Simulation summary

Calculations on GeSi$_2$O$_6$ (C2, monoclinic) with DFT (r2SCAN) yield a theoretical density of 3.21 g/cm³, an energy above the convex hull of competing phases of 29 meV per atom and a cohesive energy (E$_{coh}$) of 5.95 eV/atom.
With DFT (r2SCAN), we obtain for Er$_4$AgAl$_{12}$ (Im$\bar{3}$m, cubic) an atomic volume of 19 Å^3/atom.
Calculations on CrNi$_4$ (I4/m, tetragonal) with DFT (r2SCAN) yield a heat of formation of 0.0 eV/atom.
Calculations on the (11-21) surface of Hf3Nb2Ga3 (P63/mcm) with DFT (r2SCAN) yield a surface formation energy of 2.3 J/m2.
With r2SCAN+rVV10, we obtain for AgCd$_2$AlS$_4$ (Pmn2$_1$, orthorhombic) a shear modulus μ of 18 GPa and a tensile modulus of 48 GPa.
With DFT (r2SCAN), we obtain for Ti3Tc2Sn (P4/mmm) a calculated energy band gap of 0.0 eV.
Calculations on NaDy$_3$S$_4$ (Pm$\bar{3}$m, cubic) with DFT (r2SCAN) (remark: 4f moments left out) yield a net magnetization of 0.0 μB/atom.
With DFT (r2SCAN), we obtain for SrNi$_4$O$_8$(01$\bar{1}$8) surface (R$\bar{3}$m, rhombohedral) a surface formation energy of 0.8 J/m2.